- Zn4S3Te (P3m1): MACE-MPA-0 (machine-learned potential) formation energy per atom -0.68 eV/atom
- ordered Sn0.5Ge0.5C2 (P3m1, No. 156): LAK formation energy per atom 1.18 eV/atom
- LuScTa2O8 (I-4, No. 82): LAK (remark: doubtful: it includes the strain energy of another functional's geometry) formation energy per atom -3.60 eV/atom
- Ta3W3C2N (P3, No. 143): DFT (LDA) (remark: doubtful: it includes the strain energy of another functional's geometry) formation energy per atom -0.58 eV/atom
- PtWSe4 (P2/m, No. 10): rev-vdW-DF2 formation energy per atom -0.20 eV/atom
- ordered RuGe0.25Si0.75 (R3, No. 146): DFT-r2SCAN formation energy per atom -0.55 eV/atom
- SnTiO2S2 (Cmmm, No. 65): MACE-MPA-0 (machine-learned potential) formation energy per atom -1.39 eV/atom
- TiNbO4 (P-4m2, No. 115): DFT-PBEsol (remark: doubtful: it includes the strain energy of another functional's geometry) formation energy per atom -2.76 eV/atom
- RbAu4In6 (P-6m2): PBEsol+D3 (remark: doubtful: it includes the strain energy of another functional's geometry) formation energy per atom -0.27 eV/atom
- HfMoSe4 (P-4m2): PET-OMat-S (machine-learned potential) (remark: doubtful) formation energy per atom -0.48 eV/atom
- B2NP (Cmm2, No. 35): PBE+D3 (remark: doubtful: it includes the strain energy of another functional's geometry) formation energy per atom -0.27 eV/atom
- PdRuSi2 (P2_1/m, No. 11): r2SCAN+rVV10 (remark: doubtful: it includes the strain energy of another functional's geometry) formation energy per atom -0.61 eV/atom
- GeSiO4 (Cc): PBEsol+D3 (remark: doubtful: it includes the strain energy of another functional's geometry) formation energy per atom -2.08 eV/atom
- MnVSb2 (P-3m1, No. 164): DFT-PBE formation energy per atom -0.01 eV/atom
- ZrO2 (Pca2_1, No. 29): MACE-MPA-0 (machine-learned potential) formation energy per atom -3.51 eV/atom [expt.: ZrO2 (phase not stated): formation enthalpy -1090 kJ/mol (298 K)]
- Ba3ZrTi2O9 (Amm2, No. 38): TPSS formation energy per atom -3.26 eV/atom
- ordered Si2.5Ge0.5C2 (I-4m2, No. 119): DFT (LDA) (remark: doubtful: it includes the strain energy of another functional's geometry) formation energy per atom 0.00 eV/atom
- WReS4 (P-3m1): vdW-DF-cx formation energy per atom -0.86 eV/atom
- MoNiSi (F-43m, No. 216): DFT (LDA) formation energy per atom -0.02 eV/atom
- HfNiTi2Si4 (P4/mmm, No. 123): WC (remark: doubtful: it includes the strain energy of another functional's geometry) formation energy per atom -0.49 eV/atom
- Sc2LaAlO6 (R3, No. 146): SevenNet-0 (machine-learned potential) formation energy per atom -3.33 eV/atom
- ordered Mo2Ga0.5Al0.5C (P-6m2, No. 187): DFT-PBE (remark: doubtful: it includes the strain energy of another functional's geometry) formation energy per atom -0.18 eV/atom
- GeSc4Te7 (P-3m1, No. 164): DFT-PBE (remark: doubtful: it includes the strain energy of another functional's geometry) formation energy per atom -0.98 eV/atom
- Ga3Te2S (P-3m1, No. 164): DFT-r2SCAN formation energy per atom -0.24 eV/atom